Simulation summary

crystal, space group, functional, ΔH_f [eV per atom]
Ba3AlO5, Pnma, r²SCAN, -2.85
ScCu2, I4/mmm, r²SCAN, -0.24
Ba2CdGe2O7, P-421m, r²SCAN+rVV10, -2.33
La3Ni2Sn3, Cmcm, r²SCAN, -0.70
MoPt2, Immm, r²SCAN, -0.39
MgZn4Te5, P3m1, r²SCAN+rVV10, -0.61
MgZn15Ti16O48, R3, HSEsol, -2.62
K2PdF4, C2/m, r²SCAN+rVV10, -2.41
CrHf7Zr8O32, I-42m, PBE0, -3.47
BiIn4Te3, I4/mmm, r²SCAN+rVV10, -0.31
K2MgSnS4, I-4, r²SCAN+rVV10, -1.24
In17Mo3AsO36, P1, HSE, -1.62
Al2SnTe, I-42d, r²SCAN, -0.16
π-phase Mg3FeAl9Si5, -, r²SCAN, -0.07
Ta2Te, P4/nmm, r²SCAN+D4, -0.26
Hf3B3C, Cmcm, r²SCAN, -0.98